Computed values

Formula & Symmetry & Functional & Average electron effective mass [m₀] \\
\hline
tetragonal Sr4SbBiO & I4mm & DFT-r2SCAN & 0.24 \\
tetragonal K2RbCsS2 & P4mm & DFT-PBEsol & 0.31 \\
LiAuAs2 & C2/m & DFT-r2SCAN & 0.24 \\
cubic ZrSr6O8 & Fm-3m & vdW-DF & 0.43 \\